DFT results

Ge vacancy near the interface of SiO2 on relaxed Si0.75Ge0.25(001), 7.9 Å deep in Si0.75Ge0.25 from interface 1, site coordinated by 1 Ge and 3 Si | HSE06 (remark: one site in one model; not converged with the cell's size; this method missed its lab check) | trap energy E_T − E_V for the -1/-2 transition, with respect to the Si0.75Ge0.25 valence band: 0.80 eV | E_C − E_t (-1/-2, Si0.75Ge0.25): 0.20 eV | (-1/-2) charge transition level above the a-SiO2 VBM: 4.97 eV | depth of the (-1/-2) defect level below the conduction band edge of amorphous SiO2: 2.50 eV